Computed values

- LaLuSe₂ [Fd3̄m, no. 227]: DFT-r2SCAN bulk modulus 81 GPa
- Li₄ScMgBi₃ [C222₁, no. 20]: DFT-HSE06 computed band gap 1.6 eV
- MnVO3 [Cc]: r2SCAN+U density 4.88 g/cm³
- YbMgGa [Pnma, no. 62]: DFT-r2SCAN net moment 0.0 μB per atom
- TbCu₃Fe₄O₁₂ [Im3̄, no. 204]: r2SCAN linear response, mean field mean-field Néel temperature by linear response 836 K
- BaSrTa₂O₆ [P4/mmm, no. 123]: DFT-r2SCAN volume 13 Å³ per atom
- cesium heptafluorotungstate(VI) (CsWF₇) [R3m, no. 160]: DFT-PBE computed least direct gap 4.43 eV
- BaHfCl6 [P-31c]: r2SCAN+rVV10 density 3.57 g/cm³, energy above competing phases 59 meV/atom, cohesive energy 4.55 eV/atom
- Ra2SnCl6 [P31m]: DFT-r2SCAN electronic permittivity by r2SCAN 3.52
- W₃OsB₂ [Fmm2, no. 42]: DFT-r2SCAN density 17.64 g/cm³, energy above competing phases 64 meV/atom, cohesive energy 7.61 eV/atom, states at Fermi level 0.62 per eV per atom
- TlTaS2 [P63/mmc]: rev-vdW-DF2 energy of formation -1.0 eV per atom
- Ho2(BF4)3F3 [C2]: DFT-HSE06 (remark: 4f levels left out) computed least direct gap 9.79 eV